Q: What does r2SCAN give for an O atom (bonded to 3 Ga; 3.64 Å from the defect) at interstitial H (charge +1; as a hydroxyl; nearest metals Ga at 2.4 Å, Ga at 2.4 Å, Ga at 2.8 Å, Ga at 3.0 Å and Ga at 3.3 Å) in amorphous Ga2O3 (remark: such values missed their lab check; a learned potential made the glass)?
A: The NQCC C_Q for ¹⁷O is 6.76 MHz and the ηQ is 0.34.

Q: What does r²SCAN+rVV10 give for the reaction O-B(OiPr)2* + H2O → O-B(OH)(OiPr)* + iPrOH (co-reactant's ligand exchange; following O-H* + B(OiPr)3 → O-B(OiPr)2* + iPrOH; the grafted B is bonded to one O of the surface) on low-cristobalite SiO₂(101) carrying 4.9 single (Q³) SiOH groups per 100 Å² (1.63 nm² supercell)?
A: The pre-reaction HOMO level of the slab relative to E_vac is -7.16 eV, the lowest unoccupied eigenvalue of the slab prior to the step (E_vac = 0) is -1.27 eV and the change in outward dipole moment per cell from the initial surface to the transition state is 0.08 e Å.

Task: estimate the PBE0-D3(BJ)/SMD//B3LYP-D4 result for the aqueous cleavage of the Al-As bond of AlCl2(H2O)-AsH2 (a cluster model of AlAs) by OH⁻ (3 further explicit waters, etchant at 1 mol/L, hydrolysis) (remark: this method missed its lab check; the change with temperature is unreliable; the metal has fewer neighbors than in many solids, so may react far more easily than its film; the metal may hold too few waters; ωB97M-V's barriers on metals are below measured ones).
Answer: base-10 logarithm of the per-bond Eyring rate in s⁻¹ at 80 °C and an etchant concentration of 1 mol L⁻¹ 6.5

Q: What does PBEsol give for the band of the symmetric N-C stretch of CH3 bonded to N (one mode per cell) at the reacting site after the step Ge-H* + SiMe3(NMe2) → Ge-NMe2* + SiHMe3 on hydrogen-terminated germanium (100)-(2×1) with one hydrogen atom at each end of every dimer (cell area 1.3 nm²) (remark: the product may have lower forms)?
A: The harmonic vibrational frequency is 949 1/cm.

Q: What does HSE06 give for tungsten on the silicon site in zinc blende SiC (3C polytype, charge 0, spin 1, about Td symmetry, nucleus: Si with 4 C at 1.87 to 1.89 Å, 3.12 Å from the atom with the most spin, mean of 12 alike) (remark: the isotropic part lacks core polarization)?
A: The ²⁹Si Fermi contact term is -29.4 MHz and the ²⁹Si anisotropic hyperfine parameter b (with A∥ = a + 2b) is -1.56 MHz.

Q: What does rev-vdW-DF2 give for the reaction CH2ICH* → CH2CH* + I* on W(110) (remark: not checked against measurements)?
A: The reaction energy at infinite separation of the adsorbed species is -2.48 eV.

Q: What does PBE0-D3(BJ)/SMD//B3LYP-D4 give for the cleavage of the In–O bond by NH₃ in water for the In(OH)₂(H₂O)-OIn(OH)₂(H₂O) cluster model of In₂O₃ (3 additional explicit water molecules, 1 M etchant, pathway in which the metal first binds the incoming group) (remark: this method missed its lab check; includes the metal's uptake of water; the metal may hold too few waters; forms with a further bridge, which can be much lower, were left out)?
A: The free energy of the pre-reaction complex with respect to the isolated reactants at 25 °C is -29.2 kJ mol⁻¹ and the Gibbs energy of activation Δ‡G for TS1 measured from the isolated reactants (formation of the In-N bond, 25 °C) is -10.0 kJ mol⁻¹.

Task: estimate the r2SCAN result for erbium on the zinc site in ordered Mg₀.₁₂₅Zn₀.₈₇₅Se in F-43m (chemically ordered alloy, 4b site, 4 Se neighbors, mean bond length 2.47 Å).
Answer: Bader charge on Er for defect charge state q = +1 1.87 e

Q: What does PBEsol give for P at the Σ13 (431)[-111] symmetric tilt grain boundary in fcc Cu (solute coverage of one atom per 0.98 nm²) (remark: only its sign in r2SCAN was checked against measurements)?
A: The change in ideal work of separation per segregant atom, Rice-Wang thermodynamic model, segregant remaining at its as-fractured site (negative if embrittling) is -0.56 eV.

Q: What does PW6B95-D3(BJ)//ωB97X-D3(BJ) give for the product complex of the gas-phase silylation W((CH3)3CN)2(N(CH3)2)2 + SiH4 → W((CH3)3CN)2(N(CH3)2)(SiH3) + HN(CH3)2 (singlet state) (remark: not checked against measurements)?
A: The enthalpy relative to the separated reactants at 298 K is 3.5 kJ mol⁻¹.

Q: What does PBEsol on HSE06 geometries give for the hydrogen-hydrogen pair (Hᵢ–Hᵢ) in zircon-type ZrSiO₄ (charge -1, spin 1/2, about C1 symmetry, nucleus: O with 1 Si at 1.61 Å and 2 Zr at 2.22 to 2.23 Å, 2.23 Å from the atom with the most spin) (remark: this charge is never the stable one; the sign means little, as η is near 1)?
A: The ¹⁷O quadrupolar coupling constant CQ is -2.43 MHz.

Task: estimate the ωB97X-D3(BJ) result for the entrance-channel complex of the gas-phase AlCl₂F + HCl → AlCl₃ + HF protolysis (singlet state).
Answer: H-F bond distance (bond that forms during the reaction) 2.47 Å and H-F MBO (bond formed on reaction) 0.00